Computed values

harmonic transition-state theory on r2SCAN+rVV10//rev-vdW-DF2 predicts that the reaction Al(C2H5)2(hfac)* → Al(C2H5)2* + hfac* on Al-terminated θ-CuAl2(001) (hfac: hexafluoroacetylacetonate) (remark: the same calculation in rev-vdW-DF2 missed its lab check on barriers; the surface itself rearranges; the barrier may be too low, as DFT didn't follow the whole path; DFT didn't follow the whole path) has a 300 °C reverse rate constant per site at unit coverages, log10(k/s⁻¹) of 4.3.
harmonic transition-state theory on r2SCAN+rVV10//rev-vdW-DF2 gives the reaction Mo(NH2)F3* + H* → Mo(NH2)F2* + HF* on Mo/N-terminated β-Mo2N(001) (remark: the same calculation in rev-vdW-DF2 missed its lab check on barriers) a 300 °C reverse rate constant per site at unit coverages, log10(k/s⁻¹) of 10.1.
harmonic transition-state theory on rev-vdW-DF2 gives the reaction CH$_{3}$CH$_{2}$OH* + F* → CH$_{3}$CH$_{2}$O* + HF* on the Mo(110) surface (remark: this method missed its lab check on barriers) a 300 °C reverse rate constant per site at unit coverages, log10(k/s⁻¹) of 9.1.
harmonic transition-state theory on optB88-vdW//rev-vdW-DF2 gives the decomposition of surface-bound SiH$_{3}$SiH$_{2}$ to surface-bound SiH$_{3}$ and SiH$_{2}$ on silicon-terminated Mo$_{3}$Si(110) (remark: the same calculation in rev-vdW-DF2 missed its lab check on barriers) a 300 °C reverse rate constant per site at unit coverages, log10(k/s⁻¹) of 7.4.
harmonic transition-state theory on rev-vdW-DF2 gives CCCC* → CCC* + C* on Al/Sc-terminated Al$_{3}$Sc(111) (remark: this method missed its lab check on barriers; an adsorbed atom has sunk below the surface) a 300 °C reverse rate constant per site at unit coverages, log10(k/s⁻¹) of -4.1.
harmonic transition-state theory on RPBE//rev-vdW-DF2 predicts that the reaction Br2* → 2 Br* on Si-terminated hexagonal MoSi2(10-11) (remark: the surface itself rearranges; no saddle, as the path falls straight to the products; a reactant or product has no intact minimum) has a 300 °C reverse rate constant per site at unit coverages, log10(k/s⁻¹) of -6.1.
harmonic transition-state theory on RPBE//rev-vdW-DF2 gives the elementary step Ta(CH$_{3}$)Cl$_{2}$* + * → Ta(CH$_{3}$)Cl* + Cl* on TaSi$_{2}$(10$\bar{1}$2) with Si termination a 300 °C reverse rate constant per site at unit coverages, log10(k/s⁻¹) of 8.6.
harmonic transition-state theory on rev-vdW-DF2 predicts that CH$_{3}$C(CH$_{3}$)O(ads) → CH$_{3}$CCH$_{3}$(ads) + O(ads) on Al-terminated γ-TiAl(110) (remark: this method missed its lab check on barriers; a lower minimum than the products' lies just after the saddle) has a 300 °C reverse rate constant per site at unit coverages, log10(k/s⁻¹) of 3.7.